crystal & symmetry & system & method & mean atomic volume [A^3/atom] \\
\hline
intermetallic AuIn2SnBi & #156 & biaxial ε_∥ = +1.5%, (0001) plane & GGA-PBEsol & 27.0 \\
Mn3SnN (manganese tin nitride) & #63 & - & GGA-PBEsol & 12.1 \\